## Pd4MgBa2Sb3 (P-4m2), B_{i}^{×} defect, 30-atom cell, chemical potentials of the pure elements
optB88-vdW results
remark: doubtful: it includes the strain energy of another functional's geometry
defect formation energy: 2.48 eV

## Cu2Ag5Co7 (P3m1), Ni_{Co} defect (site 1 of 7), doped with 14.3% nickel
HSE results
density of states within about 0.4 eV of the Fermi level: 0.290 states/eV per atom
spin polarisation near the Fermi level: -20.96 %
net spin moment of the cell: 13.63 μB
largest spin moment on one atom: 2.291 μB

## TiTa3P4 (C2)
GGA-PBEsol results
calculated band gap: 0.00 eV

## Al2Y4O, (100) surface slab, thickness t ≈ 11 Å (ordered-cell indices)
r²SCAN results
work function: 3.04 eV

## RhLaPF (P4/nmm), (101) slab, 10.7 Å slab
GGA-PBEsol results
surface energy: 1.15 J/m²

## ordered Hf2Ir2CoNiAl0.5Ga1.5 (Fmm2)
PBEsol+DMFT results
calculated band gap: 0.00 eV

## Pd5Au7, (100) film, about 13 Å thick ({10-12} on the underlying hexagonal axes), with Ag for the outermost Au
HISS results
work function: 4.90 eV

## FePt2Ni, (100) film, about 9 Å thick, with Mn for the outermost Fe
PBEsol+DMFT results
largest lasting moment of a d shell in the paramagnet: 4.100 μB
largest instantaneous moment of a d shell: 4.178 μB

## V2MoMn (Fm-3m)
PET-OMat-S (machine-learned potential) results
bulk modulus: 215 GPa

## SrAg2GeS4 (Pmn21), (010) surface, 13.0 Å film
HSE results
surface energy: 0.16 J/m²

## ordered Al0.5In0.125Ga0.375N (Cm)
HSE results
remark: doubtful: it includes the strain energy of another functional's geometry
energy of mixing from AlGaN2 and AlInN2 in the P3m1 structure: 10.45 meV/atom

## Sn2Ir2Ba (P4/nmm)
optB88-vdW results
remark: doubtful: it includes the strain energy of another functional's geometry
energy of formation: -0.25 eV per atom

## V2Mo3 (R-3m), neutral Mo vacancy (next to 2 Mo and 6 V), 35-atom cell
r²SCAN results
mean outward shift of the defect site's first shell of neighbours: -0.047 Å
largest shift of a host atom: 0.066 Å

## CoWZrSi2 (I-4m2), Nb_{W} defect, substituted fraction x = 1/5
HSE results
remark: doubtful: it includes the strain energy of another functional's geometry
substitution energy: -0.78 eV

## Sc2K2As2O (I4/mmm), V_{As}^{×} defect, 35-atom cell, chemical potentials of the pure elements
LDA results
remark: doubtful: it includes the strain energy of another functional's geometry
defect formation energy: 2.66 eV

## L21 AlCo2Zr, Ge_{Al} defect, substituted fraction x = 1/8
r2SCAN+rVV10 results
density of states within about 0.4 eV of the Fermi level: 0.393 states/eV per atom
spin polarisation near the Fermi level: 65.83 %
net spin moment of the cell: 9.003 μB
largest spin moment on one atom: 0.876 μB

## HfPo (P63/mmc), (10-10) slab, 6.4 Å slab
r2SCAN+SOC results
electron affinity: 3.53 eV

## Zr3FeAl3Si2 (P-62m), (10-10) surface, 22.8 Å film
r²SCAN results
density of states within about 0.2 eV of the Fermi level: 0.497 states/eV per atom

## Sn2Pb3Se2Te3 (R3m), (11-20) slab, 4.4 Å slab
PET-OMat-S (machine-learned potential) results
surface energy: 0.15 J/m²

## cubic Al3Ti, Zn_{Al} defect, substituted fraction x = 1/24
MS-PBEl results
remark: doubtful: it includes the strain energy of another functional's geometry
substitution energy: -0.18 eV

## Zr5YN6 (C2/m), V_{Zr}^{×} defect (site 3 of 3), periodic cell with 36 atoms
r²SCAN results
mean outward shift of the defect site's first shell of neighbours: 0.132 Å
largest shift of a host atom: 0.161 Å

## PtRu3Y2Si4 (P-4m2), V_{Si}^{×} defect (next to 2 Pt, 2 Ru and 1 Si), periodic cell with 30 atoms
r²SCAN results
mean outward shift of the defect site's first shell of neighbours: -0.020 Å
largest shift of a host atom: 0.078 Å

## Tl2Se2O5 (P1), V_{Tl}^{×} defect (5-fold site), periodic cell with 27 atoms
HSE results
calculated widest gap near the Fermi level: 2.812 eV
calculated gap between filled and empty levels: 1.171 eV
net spin moment of the cell: 1 μB
largest spin moment on one atom: 0.261 μB

## Pt2ZnGa2 (P-3m1), Ag substituting for Pt, 16.7% Ag
GGA-PBEsol results
density of states within about 0.4 eV of the Fermi level: 0.260 states/eV per atom

## Mg4La2PtCu (Amm2), Co substituting for Cu, 1 in 4
MACE-MPA-0 (machine-learned potential) results
substitution energy: 0.27 eV

## TaSe2H (Cm)
r2SCAN+D3(BJ) results
bulk modulus: 54 GPa

## SrCuO2 (Cmcm), W substituting for Cu, 25% W
GGA-PBEsol results
density of states within about 0.4 eV of the Fermi level: 0.200 states/eV per atom

## CuI2Br (P21/m)
r2SCAN+D3(BJ)-ATM results
volume: 31.7 Å³ per atom

## IrFe5 (P4/mmm)
r²SCAN results
lattice constant a: 2.913 Å
lattice constant c: 8.736 Å
density: 10.56 g/cm³
mean distance to the nearest neighbour: 2.509 Å
shortest distance between two atoms: 2.492 Å

## Al3CuTi4 (R3m)
optB88-vdW results
density of states within about 0.2 eV of the Fermi level: 0.819 states/eV per atom

## 2H-TaSe2 (P63/mmc), La substituting for Ta, 1 in 8
BEEF-vdW results
substitution energy: -0.05 eV

## Cu3Na2KP2 (R-3m), Sr_{Na} defect, substituted fraction x = 1/8
r²SCAN results
calculated widest gap near the Fermi level: 0.800 eV
calculated gap between filled and empty levels: 0.000 eV